First-principles data

Compound & Symmetry & System & Method & Remark & Result \\
\hline
Sc2NiZn3 & R-3m & - & r2SCAN & - & a-axis lattice constant 5.101 Å; c lattice constant 12.55 Å \\
V5Cr4Zn & P4/mmm & - & r2SCAN+rVV10 & - & atomic volume 12.4 Å³/atom \\
ZnSiO$_3$(100) slab & Pnma, No. 62 & 9.8 Å film & r2SCAN+rVV10 & - & E$_{vac}$ − E$_{CBM}$ 3.47 eV \\
Mn$_6$Co$_6$WGe$_5$ & P$\bar{6}$2m, No. 189 & middle pair & PBEsol & - & a-axis lattice constant 6.983 Å; c lattice constant 9.980 Å; minimum W–W separation 4.032 Å \\
ordered YSn$_{0.75}$Si$_{1.25}$ & C2, No. 5 & - & PBEsol & - & DOS within ~0.4 eV of E$_F$ 0.414 states/eV per atom; shear modulus (VRH average) 20.23 GPa; polycrystalline Young's modulus (Hill) 55.58 GPa; max. Γ phonon freq. (computed cell) 414.4 cm⁻¹; Poisson's ratio ν$_H$ in the Hill approximation 0.374; longitudinal wave speed c$_L$ in a polycrystal 4.357 km/s \\
NaLaHf$_2$O$_6$ & Imm2, No. 44 & neutral F in an interstitial position (F$_{\mathrm{i}}$), 30-atom cell, from the pure elements & r2SCAN & - & formation enthalpy -0.83 eV \\
In6NP3As2 & Cm & neutral P vacancy (site 2 of 3), 36-atom cell, from the pure elements & LDA & doubtful: it includes the strain energy of another functional's geometry & formation enthalpy 1.94 eV \\
Li$_2$CdSiTe$_3$Se & Cm, No. 8 & - & r2SCAN & - & Debye characteristic temperature from elastic data 190.2 K \\
TaMo$_2$WS$_8$ & Imm2, No. 44 & - & MACE-MPA-0 (machine-learned potential) & doubtful: it includes the strain energy of another functional's geometry & E$_f$ -0.88 eV atom⁻¹ \\
AgCrO3F & C2/m & sheet, 2 layers & PET-OMat-S+D3(BJ) (machine-learned potential) & - & cleavage energy 0.57 J/m^2 \\
CaFeSn$_3$ & I4mm, No. 107 & neutral missing Sn atom (v$_{\mathrm{Sn}}$) (2-fold site), 25-atom cell, from the pure elements & r2SCAN+rVV10 & doubtful: it includes the strain energy of another functional's geometry & formation enthalpy 0.58 eV \\
InGa3BNP4 & Cm & - & PET-MAD-S 1.6 (machine-learned potential) & - & atomic volume 17.3 Å³/atom \\